Computed values

cubic ScGaBr<sub>6</sub> (#225) / PBEsol / theoretical E<sub>gap</sub> 0.50 eV
C4H12I4N2 (P-1) / DD-r²SCANH / theoretical E<sub>gap</sub> 3.82 eV
tetragonal Li<sub>5</sub>PS (#123) / PBEsol / theoretical E<sub>gap</sub> 1.39 eV
FeCo5Al4 (P4/mmm), at 15 GPa / PBEsol / theoretical E<sub>gap</sub> 0.00 eV